Within DFT-LDA, MgIr2O6 (001) (P4_2/mnm, no. 136) (4.6 Å film) is found to have an E_vac − EF of 5.6 eV.
Within DFT-LDA, the (010) surface of Mg2CdZnSe4 (Cm) (8.3 Å film) (remark: doubtful: it includes the strain energy of another functional's geometry) is found to have a surface energy γ of 0.5 J m⁻².
Within PET-OMat-S (machine-learned potential), Sc2Mn3Al (R-3m, no. 166) is found to have a shear modulus (VRH average) of 55.00 GPa, a Young's modulus (Voigt–Reuss–Hill average) of 141.9 GPa, an elastic modulus C11 of 205.8 GPa, an elastic modulus C12 of 125.3 GPa, an elastic modulus C13 of 40.07 GPa and an elastic modulus C33 of 204.4 GPa.
Neutral antisite Ga on the In sublattice (site 2 of 3) in In3GaAl2P6 (Pm, no. 6) (24-atom cell, from the pure elements) was studied in WC (remark: doubtful: it includes the strain energy of another functional's geometry), where its defect formation enthalpy ΔHf equals -0.3 eV.
InAlBSb3 (Imm2, no. 44) was studied in v2-sregTM, where its electronic DOS in a window of about ±0.2 eV centered on the Fermi energy equals 0.046 states/eV per atom.
Within DFT (PBEsol), a (110) slab of Hf3SiN (about 10 Å thick (on the ordered crystal's own axes), with Ti for the outermost Hf) is found to have an E_vac − EF of 3.6 eV.
O substituting for S (next to 2 Mo and 1 W) in W2TiMoS8 (Pmm2) (1 in 32) was studied in HSE06+D3(BJ) (remark: doubtful: it includes the strain energy of another functional's geometry), where its substitution energy equals -0.6 eV.
A neutral O interstitial in Co3Ga2Al (P4/mmm, no. 123) (24-atom cell) was studied in BEEF-vdW, where its electronic DOS in a window of about ±0.4 eV centered on the Fermi energy equals 0.571 states/eV per atom.
Within DFT (PBEsol), a neutral Sr monovacancy in SrYGa (P4/nmm, no. 129) (24-atom cell, from the pure elements) is found to have a defect formation enthalpy ΔHf of 2.2 eV.
Within HSE06 hybrid DFT, In3Ga2AsSb4 (100) (Imm2, no. 44) (6.7 Å film) is found to have an electron affinity χ of 4.3 eV.
A neutral Al interstitial in Ir2Al3 (P-3m1, no. 164) (45-atom cell) was studied in HSE06 hybrid DFT, where its electronic DOS in a window of about ±0.4 eV centered on the Fermi energy equals 0.401 states/eV per atom.
Within r2SCAN meta-GGA, Pb substituting for V in scheelite-type ScVO4 (I41/a) (1 in 4) is found to have a net spin magnetization integrated over the cell of 1 μB and a largest single-site spin moment (m_max) of 0.221 μB.